{"formula": "Sr4Ag4TeS3Br4", "sg": "I4mm", "xc": "r2SCAN meta-GGA", "remark": "doubtful: the cell and its end members may not have kept one structure", "mixing enthalpy with respect to P4/nmm SrAgTeBr and P4/nmm SrAgSBr [meV per atom]": 14.64}
{"formula": "Sr4Ag4Te3SBr4", "sg": "I4mm", "xc": "r2SCAN meta-GGA", "remark": "doubtful: the cell and its end members may not have kept one structure", "mixing enthalpy with respect to P4/nmm SrAgTeBr and P4/nmm SrAgSBr [meV per atom]": 4.476}
{"formula": "orthorhombic Ag2Sr2TeSBr2", "sg": "Imma, no. 74", "xc": "DFT (PBEsol)", "remark": "doubtful: the cell and its end members may not have kept one structure", "mixing enthalpy with respect to P4/nmm SrAgTeBr and P4/nmm SrAgSBr [meV per atom]": 6.383}